Computed values

formula	system	method	remark	result
bare Ru(0001) surface	reaction Ti(NMe2)4 → Ti(NMe2)3* + NMe2* (Ti(NMe2)4 = tetrakis(dimethylamido)titanium) at a full inhibitor layer of bis(dimethylamino)dimethylsilane (bound by SiMe2(NMe2)2 → SiC6H17N2* + ½ H2; 1.9 per nm²), in-plane cell area 1.57 nm², pressure of the gas 10 Pa	transition-state theory on rev-vdW-DF2//r²SCAN+rVV10	not checked against measurements; a structure isn't fully relaxed; from a constrained structure, not a true saddle; the final products' energy is unknown; the inhibitors move aside, over an unknown barrier; with estimated vibrations	log10 of the site-normalized net reaction rate in s⁻¹ at 150 °C, with competing channels neglected -33.2; log10 of the site-normalized net reaction rate in s⁻¹ at 250 °C, with competing channels neglected -28.1; log10 of the site-normalized net reaction rate in s⁻¹ at 350 °C, with competing channels neglected -24.7
methylated amorphous SiO2 (a model of SiOCH), with 2.8 Si-CH3 and 1.4 OH per nm², carrying the product of O-H* + Ru(cymene)(chd) → O-Ru(cymene)(chd·H)*	reaction Ru(cymene)(chd·H)* + H2 → RuH(cymene)* + chd·H2, in-plane cell area 1.45 nm², pressure of the gas 10 Pa	transition-state theory on optB88-vdW//r²SCAN+rVV10	not checked against measurements; a higher saddle may lie on the way; a lower path may exist; one patch of a glass that a learned potential made; the slab may have a lower form	log10 of the site-normalized net reaction rate in s⁻¹ at 150 °C, with competing channels neglected -4.2; log10 of the site-normalized net reaction rate in s⁻¹ at 250 °C, with competing channels neglected -2.7; log10 of the site-normalized net reaction rate in s⁻¹ at 350 °C, with competing channels neglected -1.6; log10 of the site-normalized net reaction rate in s⁻¹ at 450 °C, with competing channels neglected -0.9
hydroxylated monoclinic ZrO2 (-111) surface with a bridging OH density of 4.5 nm⁻²	reaction Ru(tmm)(CO)3 → Ru(tmm)(CO)2* + CO (Ru(tmm)(CO)3 = tricarbonyl(trimethylenemethane)ruthenium) at a full inhibitor layer of trimethoxy(propyl)silane (bound by Si(nPr)(OMe)3 + H* → SiC5H13O2* + CH4O; 2.3 per nm²), in-plane cell area 1.33 nm², pressure of the gas 10 Pa	transition-state theory on ωB97M-V//r²SCAN+rVV10	not checked against measurements; from a constrained structure, not a true saddle; the final products' energy is unknown; with estimated vibrations	log10 of the site-normalized net reaction rate in s⁻¹ at 150 °C, with competing channels neglected -60.7; log10 of the site-normalized net reaction rate in s⁻¹ at 250 °C, with competing channels neglected -49.3; log10 of the site-normalized net reaction rate in s⁻¹ at 350 °C, with competing channels neglected -41.5
TiN(111), with a full layer of NH in the places of the next N	reaction N-H* + SiMe3(NMe2) → N-SiMe3* + HNMe2 (SiMe3(NMe2) = (dimethylamino)trimethylsilane), 0.93 nm² cell, gas at 10 Pa	transition-state theory on r²SCAN+rVV10	this method missed its lab check on sticking probabilities	log10 of the site-normalized net reaction rate in s⁻¹ at 150 °C, with competing channels neglected -28.4; log10 of the site-normalized net reaction rate in s⁻¹ at 250 °C, with competing channels neglected -23.8; log10 of the site-normalized net reaction rate in s⁻¹ at 350 °C, with competing channels neglected -20.7; log10 of the site-normalized net reaction rate in s⁻¹ at 450 °C, with competing channels neglected -18.4
bare W(110)	reaction Mo(PhEt)2 → C16H19Mo* + H* (by C-H scission; Mo(PhEt)2 = bis(ethylbenzene)molybdenum) at a full inhibitor layer of acetic acid (bound by AcOH → C2H3O2* + ½ H2; 7.4 per nm²), less one molecule per cell,, 1.48 nm² cell, gas at 10 Pa	transition-state theory on optB88-vdW//r²SCAN+rVV10	not checked against measurements; an unconfirmed saddle; assumes that the H is carried off; with estimated vibrations	log10 of the site-normalized net reaction rate in s⁻¹ at 150 °C, with competing channels neglected -17.1; log10 of the site-normalized net reaction rate in s⁻¹ at 250 °C, with competing channels neglected -14.4; log10 of the site-normalized net reaction rate in s⁻¹ at 350 °C, with competing channels neglected -12.6
a-Si3N4 surface bearing 4.3 NH2 groups and 4.3 NH groups per nm²	reaction N-H* + HfCl4 → N-HfCl3* + HCl at a full inhibitor layer of benzoic acid (bound by PhCOOH + NH2* → C7H5O2* + NH3; 4.3 per nm²), in-plane cell area 1.16 nm², pressure of the gas 10 Pa	transition-state theory on rev-vdW-DF2//r²SCAN+rVV10	not checked against measurements; from a constrained structure, not a true saddle; its edge-sharing tetrahedra may be unusually reactive; one patch of a glass that a learned potential made; the final products' energy is unknown; the slab has a lower form; with estimated vibrations	log10 of the site-normalized net reaction rate in s⁻¹ at 150 °C, with competing channels neglected -37.2; log10 of the site-normalized net reaction rate in s⁻¹ at 250 °C, with competing channels neglected -30.5; log10 of the site-normalized net reaction rate in s⁻¹ at 350 °C, with competing channels neglected -25.9
Si0.5Ge0.5(100)(2×1) at 1 ML H coverage (one H on each dimer atom)	reaction Ge-H* + PCl3 → Ge-Cl* + PHCl2, in-plane cell area 1.22 nm², pressure of the gas 10 Pa	transition-state theory on optB88-vdW//r²SCAN+rVV10	r2SCAN+rVV10 missed its lab check on sticking probabilities; a lower path may exist; one random arrangement of the alloy	log10 of the site-normalized net reaction rate in s⁻¹ at 150 °C, with competing channels neglected -8.1; log10 of the site-normalized net reaction rate in s⁻¹ at 250 °C, with competing channels neglected -6.5; log10 of the site-normalized net reaction rate in s⁻¹ at 350 °C, with competing channels neglected -5.4; log10 of the site-normalized net reaction rate in s⁻¹ at 450 °C, with competing channels neglected -4.6
amorphous Al2O3 with 7.2 OH per nm²	reaction C3H9OSi* + H2O → C3H10OSi + OH* at a full inhibitor layer of (dimethylamino)trimethylsilane (bound by SiMe3(NMe2) + H* → SiC3H9* + C2H7N; 2.7 per nm²), 1.11 nm² cell, gas at 10 Pa	transition-state theory on ωB97M-V//r²SCAN+rVV10	r2SCAN+rVV10 missed its lab check on layers' densities and losses; a higher saddle may lie on the way; one patch of a glass that a learned potential made; other bonds change too; the slab has a lower form	log10 of the site-normalized net reaction rate in s⁻¹ at 150 °C, with competing channels neglected -5.7; log10 of the site-normalized net reaction rate in s⁻¹ at 250 °C, with competing channels neglected -4.6; log10 of the site-normalized net reaction rate in s⁻¹ at 350 °C, with competing channels neglected -3.7; log10 of the site-normalized net reaction rate in s⁻¹ at 450 °C, with competing channels neglected -3.1